Simulation summary

With transition-state theory on optB88-vdW//r2SCAN+rVV10, we obtain for the reaction Ru(tmm)(CO)3 → Ru(tmm)(CO)2* + CO (Ru(tmm)(CO)3 = tricarbonyl(trimethylenemethane)ruthenium) at a full inhibitor layer of butanoic acid (bound by nPrCOOH + OH* → C4H7O2* + H2O; 3.4 per nm²) on a-SiO$_{2}$ slab with 4.1 surface OH per nm² (in-plane cell area 1.45 nm², pressure of the gas 10 Pa) (remark: not checked against measurements; an unconfirmed saddle; one patch of a glass that a learned potential made; the separated products may be too high; the slab has a lower form; with estimated vibrations) a log10 of the site-normalised net rate (s⁻¹) at 150 °C, parallel reactions not considered of -14.6, a log10 of the site-normalised net rate (s⁻¹) at 250 °C, parallel reactions not considered of -12.0 and a log10 of the site-normalised net rate (s⁻¹) at 350 °C, parallel reactions not considered of -10.2.
With transition-state theory on rev-vdW-DF2//r2SCAN+rVV10, we obtain for the reaction HexSH → C6H13S* + H* (by C-H scission; HexSH = hexanethiol) on bare W(110) (1.13 nm² cell, gas at 10 Pa) (remark: this method missed its lab check on sticking probabilities; with estimated vibrations) a log10 of the site-normalised net rate (s⁻¹) at 150 °C, parallel reactions not considered of 4.3, a log10 of the site-normalised net rate (s⁻¹) at 250 °C, parallel reactions not considered of 4.3, a log10 of the site-normalised net rate (s⁻¹) at 350 °C, parallel reactions not considered of 4.3 and a log10 of the site-normalised net rate (s⁻¹) at 450 °C, parallel reactions not considered of 4.3.
With transition-state theory on r2SCAN+rVV10, we obtain for the reaction [C4H10O3P]H* + HfI4 → [C4H10O3P]HfI3* + HI at a full inhibitor layer of butylphosphonic acid (bound by BuPO3H2 → PC4H10O3* + ½ H2; 5.7 per nm²) on bare Ru(0001) (1.57 nm² cell, gas at 10 Pa) (remark: not checked against measurements; from a constrained structure, not a true saddle; the final products' energy is unknown; the reference layer relaxed to a lower form; with estimated vibrations) a log10 of the site-normalised net rate (s⁻¹) at 150 °C, parallel reactions not considered of -43.4, a log10 of the site-normalised net rate (s⁻¹) at 250 °C, parallel reactions not considered of -35.4 and a log10 of the site-normalised net rate (s⁻¹) at 350 °C, parallel reactions not considered of -30.0.
Calculations on the reaction O-H* + Hf(NEtMe)4 → O-Hf(NEtMe)3* + HNEtMe (Hf(NEtMe)4 = tetrakis(ethylmethylamido)hafnium) at a full inhibitor layer of bis(dimethylamino)dimethylsilane (bound by SiMe2(NMe2)2 + H* → SiC4H12N* + C2H7N; 1.7 per nm²), less one molecule per cell, on a-HfO$_{2}$ slab with 6.7 surface OH per nm² (in-plane cell area 1.19 nm², pressure of the gas 10 Pa) with transition-state theory on r2SCAN+rVV10 (remark: not checked against measurements; crowded by its periodic images; one patch of a glass that a learned potential made; other bonds change too; with estimated vibrations) yield a log10 of the site-normalised net rate (s⁻¹) at 150 °C, parallel reactions not considered of 4.1, a log10 of the site-normalised net rate (s⁻¹) at 250 °C, parallel reactions not considered of 4.1 and a log10 of the site-normalised net rate (s⁻¹) at 350 °C, parallel reactions not considered of 3.9.
Calculations on the reaction [C2H3O2]* + Hf(NMe2)4 → NMe2* + [C2H3O2]Hf(NMe2)3* (Hf(NMe2)4 = tetrakis(dimethylamido)hafnium) at a full inhibitor layer of acetic acid (bound by AcOH + OH* → C2H3O2* + H2O; 5.4 per nm²), less one molecule per cell, on amorphous Al2O3 with 7.2 OH per nm² (1.11 nm² cell, gas at 10 Pa) with transition-state theory on ωB97M-V//r2SCAN+rVV10 (remark: not checked against measurements; in the adsorbed product the ligand only bridges to the surface; one patch of a glass that a learned potential made; the product can fall back, so it assumes a further step that takes 1 s; the reference layer relaxed to a lower form; the slab has a lower form; with estimated vibrations) yield a log10 of the site-normalised net rate (s⁻¹) at 150 °C, parallel reactions not considered of -12.7, a log10 of the site-normalised net rate (s⁻¹) at 250 °C, parallel reactions not considered of -11.5 and a log10 of the site-normalised net rate (s⁻¹) at 350 °C, parallel reactions not considered of -11.9.
Calculations on the reaction O-H* + MoCp2H2 → O-MoH2(C5H5)* + CpH (MoCp2H2 = bis(cyclopentadienyl)dihydridomolybdenum) on β-Si$_{3}$N$_{4}$(0001) slab carrying 6.0 OH and 6.0 NH surface groups per nm² (in-plane cell area 1.50 nm², pressure of the gas 10 Pa) with transition-state theory on ωB97M-V//r2SCAN+rVV10 (remark: r2SCAN+rVV10 missed its lab check on sticking probabilities; the slab has a lower form) yield a log10 of the site-normalised net rate (s⁻¹) at 150 °C, parallel reactions not considered of -14.2, a log10 of the site-normalised net rate (s⁻¹) at 250 °C, parallel reactions not considered of -11.7, a log10 of the site-normalised net rate (s⁻¹) at 350 °C, parallel reactions not considered of -10.0 and a log10 of the site-normalised net rate (s⁻¹) at 450 °C, parallel reactions not considered of -8.8.
With transition-state theory on rev-vdW-DF2//r2SCAN+rVV10, we obtain for the reaction C2H3O2* + H2O → AcOH + OH* at a full inhibitor layer of acetic acid (bound by AcOH + OH* → C2H3O2* + H2O; 4.5 per nm²) on hydroxylated monoclinic ZrO2(-111), with 4.5 bridging OH per nm² (1.33 nm² cell, gas at 10 Pa) (remark: r2SCAN+rVV10 missed its lab check on layers' densities and losses; a higher saddle may lie on the way; the loss may only thin the layer; the saddle may be that of another motion) a log10 of the site-normalised net rate (s⁻¹) at 150 °C, parallel reactions not considered of -5.3, a log10 of the site-normalised net rate (s⁻¹) at 250 °C, parallel reactions not considered of -3.0, a log10 of the site-normalised net rate (s⁻¹) at 350 °C, parallel reactions not considered of -2.1 and a log10 of the site-normalised net rate (s⁻¹) at 450 °C, parallel reactions not considered of -1.7.
With transition-state theory on r2SCAN+rVV10, we obtain for the reaction Hf(NMe2)4 → Hf(NMe2)3* + NMe2* (Hf(NMe2)4 = tetrakis(dimethylamido)hafnium) at a full inhibitor layer of butanal (bound by butanal → C4H7O* + H*; 3.8 per nm²), less one molecule per cell, on bare TiSi$_{2}$(001) in the C54 phase (in-plane cell area 1.57 nm², pressure of the gas 10 Pa) (remark: not checked against measurements; from a constrained structure, not a true saddle; the inhibitors move aside, over an unknown barrier; the product can fall back, so it assumes a further step that takes 1 s; the slab has a lower form; with estimated vibrations) a log10 of the site-normalised net rate (s⁻¹) at 150 °C, parallel reactions not considered of -26.8, a log10 of the site-normalised net rate (s⁻¹) at 250 °C, parallel reactions not considered of -25.3 and a log10 of the site-normalised net rate (s⁻¹) at 350 °C, parallel reactions not considered of -24.2.